According to GFN1-xTB (tight binding), C (Fmmm) (uniaxial strain ε = +2% along [100]) has a strain energy of 10.98 meV per atom and a σ_uniaxial (tensile > 0) of 20.34 GPa. At the PBE0@PBE level, ordered Sn₀.₅Si₀.₅C (R3m) (+2.4% equibiaxial strain in (0001), other strain components zero) shows a calculated minimum vertical band gap of 3.648 eV. According to DFT-PBEsol, Si₃GeN₄SeO (P1) (ε_biax = -1.5% in the (100) plane) has a strain energy of 5.992 meV per atom and an average in-plane stress (tensile positive) of -5.012 GPa. At the DFT-PBE level, BaTi₂HfO₆ (R32) (at p = 3 GPa) shows a DOS within ~0.2 eV of E_F of 0.391 states/eV per atom, a spin polarization near the Fermi level of 41.96 % and a largest atomic spin magnetic moment of 0.579 μB. At the vdW-DF-C09 level, PbCdSSe (R3m) (at 4 GPa) shows a lowest zone-centre optic mode frequency (negative when imaginary) of 81.02 cm-1. According to DFT-PBEsol, HfSnO4 (P21/m) has a CBM effective mass of 0.41 mₑ. According to DFT-PBEsol, LaB₆ (Pm-3m) (at p = 7.5 GPa) has a lattice parameter along the a axis of 4.078 Å, a theoretical density of 4.990 g/cm^3, an avg. NN distance r_NN of 1.820 Å, a smallest first-neighbour distance of lanthanum of 2.996 Å, a maximum first-shell bond length around lanthanum of 2.996 Å and a volume change of -3.795 %. Experimentally, LaB6 (Pm-3m) at ambient pressure has a = 4.145 Å and a density of 4.61 g/cm³ (288 K). According to hybrid DFT (HSE06), a sheet of GeSb2Te4 (+4% uniaxial strain along a shortest lattice vector) (remark: doubtful: the step to a band edge, which was taken from another method's bands, may not hold here) has a calculated minimum vertical band gap of 0.513 eV. At the DFT-PBE level, ordered GeS₀.₅Se₁.₅ (C2) (uniaxial strain ε = +0.8% along [001]) shows a lowest zone-centre optic mode frequency (negative when imaginary) of 48.39 cm-1, an average electronic part of the relative permittivity of 6.706 and a polarization-averaged long-wavelength refractive index of 2.590. According to SevenNet-l3i5+D3(BJ) (machine-learned potential), O3-NaVO₂ (ε_biax = +3% in the (001) plane) (remark: not the ground state) has a strain energy of 13.30 meV per atom and an average in-plane stress (tensile positive) of 6.520 GPa. According to LAK, Bi₂Rh₂O₇ pyrochlore has a volume of 12.8 Å3/atom. According to DFT-PBE, InAl2P3 (Imm2) has a volume of 22.6 Å3/atom. According to DFT-PBEsol, PbSnZr₂O₆ (P4/mmm) has a volume of 14.2 Å3/atom. At the HSE06@PBE level, Li₄YTaO₆ (C2) shows a calculated E_g of 5.88 eV. At the DFT (LDA) level, CuGaBr₄ (C2/m) (uniaxial strain ε = -1% along [010]) shows a volume of 22.5 Å3/atom. According to DFT (r2SCAN), FePb₂TaO₆ (C2/m) has a volume of 12.8 Å3/atom. At the PET-OMat-S (machine-learned potential) level, Ti2WNiSi4 (Pm) (+2.4% biaxial strain in the (001) plane, other dimensions held) shows a strain energy of 18.27 meV per atom and an average in-plane stress (tensile positive) of 8.172 GPa. At the DFT-PBE level, ordered Hf₀.₈Zr₀.₂C (R-3m) shows a volume of 12.6 Å3/atom. At the DFT-PBEsol level, MgHfTiO₅ (Amm2) (uniaxial strain ε = -3.6% along [001]) shows a volume of 12.0 Å3/atom. According to Stillinger-Weber (force field), HgZn₃S₃Se (P3m1) has an incompressibility of 82 GPa. According to DFT (r2SCAN), a 2D sheet of TaSnS₃Se (biaxial in-plane strain ε = +1%) has a DOS within ~0.2 eV of E_F of 0.355 states/eV per atom, a strain energy of 1.538 meV per atom and a mean in-plane stress (σ_xx + σ_yy)/2 (negative in compression) of 0.709 N/m. According to bond-order (force field), ordered CdSe₀.₂₅Te₀.₇₅ (P3m1) (ε_biax = +2% in the (0001) plane) has a volume of 33.1 Å3/atom. According to DFT (LDA), Zr₃N₄ (I-43d) has a volume of 15.0 Å3/atom. At the Stillinger-Weber (force field) level, ordered HgS₀.₅Se₀.₅ (P3m1) (uniaxial strain ε = +1% along [0001]) shows a lowest zone-centre optic mode frequency (negative when imaginary) of 49.97 cm-1.